Within r²SCAN+rVV10, spinel Sc2ZnSe4 is found to have a ρ of 4.76 g/cm3 and a cohesive energy of the solid of 4.62 eV/atom.
LiHF2 (space group R-3m, no. 166) was studied in HSE06, where its calculated band gap E_g equals 10.68 eV.